Simulation summary

PET-OMat-S (machine-learned potential) predicts that trigonal magnesium antimonide (remark: without LO-TO splitting) has a top zone-centre optical mode of 238 cm^-1.
DFT-LDA gives cubic zirconium nitride (-1% biaxial strain parallel to (001)) (remark: without LO-TO splitting) a top zone-centre optical mode of 548 cm^-1.
MACE-MPA-0 (machine-learned potential) predicts that Ba2BiNbO6 (P4/mmm, tetragonal) (remark: without LO-TO splitting) has a top zone-centre optical mode of 671 cm^-1.
GGA-PBEsol predicts that CsKNiF6 (F-43m, cubic) (remark: without LO-TO splitting) has a top zone-centre optical mode of 634 cm^-1.